We ran r2SCAN meta-GGA on Ba2TaNbO6 in Fm-3m and found that its ρ<sub>calc</sub> is 7.77 g/cm³, its decomposition energy (negative if stable) is 18 meV atom⁻¹, its atomisation energy per atom is 6.69 eV atom⁻¹ and its D(E<sub>F</sub>) is 0.29 per eV per atom.
We ran r2SCAN meta-GGA on LiZn2BO4 in Pnma and found that its ρ<sub>calc</sub> is 4.57 g/cm³, its decomposition energy (negative if stable) is 28 meV atom⁻¹ and its atomisation energy per atom is 4.83 eV atom⁻¹.
We ran r²SCAN+rVV10 on Ag1 Bi1 Cd1 Se3 in C2/m and found that its ρ<sub>calc</sub> is 7.74 g/cm³, its decomposition energy (negative if stable) is 19 meV atom⁻¹ and its atomisation energy per atom is 2.97 eV atom⁻¹.
We ran r2SCAN meta-GGA on F1 I2 K1 O5 in Pc and found that its ρ<sub>calc</sub> is 3.86 g/cm³, its decomposition energy (negative if stable) is 19 meV atom⁻¹ and its atomisation energy per atom is 2.92 eV atom⁻¹.
When Tl1 Yb2 in Pnma is calculated with r2SCAN meta-GGA, the ρ<sub>calc</sub> is 10.37 g/cm³, the decomposition energy (negative if stable) is -44 meV atom⁻¹, the atomisation energy per atom is 2.48 eV atom⁻¹ and the D(E<sub>F</sub>) is 1.45 per eV per atom.
We ran r2SCAN meta-GGA on Li1 O9 Re1 V2 in P-3m1 and found that its ρ<sub>calc</sub> is 3.51 g/cm³, its decomposition energy (negative if stable) is 42 meV atom⁻¹ and its atomisation energy per atom is 5.60 eV atom⁻¹.
We ran r2SCAN meta-GGA on NaSb(PO4)2 in R-3 and found that its ρ<sub>calc</sub> is 3.59 g/cm³ and its atomisation energy per atom is 4.86 eV atom⁻¹.
We ran r2SCAN meta-GGA on CsCl-type ZrPd and found that its ρ<sub>calc</sub> is 8.82 g/cm³, its decomposition energy (negative if stable) is 104 meV atom⁻¹, its atomisation energy per atom is 5.46 eV atom⁻¹ and its D(E<sub>F</sub>) is 1.09 per eV per atom.
When Bi2 Cs1 Pd2 in C2/m is calculated with r²SCAN+rVV10, the ρ<sub>calc</sub> is 8.29 g/cm³, the decomposition energy (negative if stable) is 19 meV atom⁻¹, the atomisation energy per atom is 3.33 eV atom⁻¹ and the D(E<sub>F</sub>) is 0.33 per eV per atom.
We ran r2SCAN meta-GGA on beta-strontium carbodiimide and found that its ρ<sub>calc</sub> is 3.08 g/cm³, its decomposition energy (negative if stable) is -415 meV atom⁻¹ and its atomisation energy per atom is 5.73 eV atom⁻¹.
When TaO2(ClO2) in P2 is calculated with r²SCAN+rVV10, the ρ<sub>calc</sub> is 5.20 g/cm³ and the atomisation energy per atom is 5.14 eV atom⁻¹.
We ran r²SCAN+rVV10 on Se6 Zn1 in C2 and found that its ρ<sub>calc</sub> is 4.97 g/cm³ and its atomisation energy per atom is 2.71 eV atom⁻¹.